DFT results

gas-phase ligand exchange Ru(EtCp)2 + AlH3 → RuH(EtCp) + AlH2(EtCp) by PW6B95-D3(BJ)//ωB97X-D3(BJ) (remark: not checked against measurements) → ΔrH(298 K) 268.9 kJ mol⁻¹
the gas-phase addition MoOF4 + H2O → Mo(OH)2F4 by r2SCAN-D4//ωB97X-D3(BJ) (remark: not checked against measurements) → ΔrH(298 K) 16.5 kJ mol⁻¹
the gas-phase reaction Co(EtCp)2 + HF → Co(EtCp)F + EtCpH by r2SCAN-D4//PBE0-D3(BJ) (remark: not checked against measurements; a ground state's spin is unsure) → ΔH_rxn at 298 K 98.7 kJ mol⁻¹
gas-phase reaction AlCpCl2 → AlCpCl + Cl by PBE0-D3(BJ) (remark: not checked against measurements) → ΔrH(298 K) 461.9 kJ mol⁻¹, entropy of reaction at 298 K and 1 bar 130 J/(mol K)
gas-phase reaction BEt3 + HF → BEt2F + C2H6 by CCSD(T)//PBE0-D3(BJ) → ΔH_rxn at 298 K -145.6 kJ mol⁻¹
gas-phase reaction In(iPr)Cl2 → InHCl2 + propene by CCSD(T)//PBE0-D3(BJ) (remark: not checked against measurements) → ΔH_rxn at 298 K 99.8 kJ mol⁻¹
gas-phase reaction BCl3 + HF → BFCl2 + HCl by ωB97M(2)//PBE0-D3(BJ) → ΔH_rxn at 298 K -59.4 kJ mol⁻¹
gas-phase reaction Nb(NMe2)5 + NH3 → Nb(NH2)(NMe2)4 + HNMe2 by CCSD(T)//PBE0-D3(BJ) (remark: not checked against measurements) → ΔH_rxn at 298 K 2.7 kJ mol⁻¹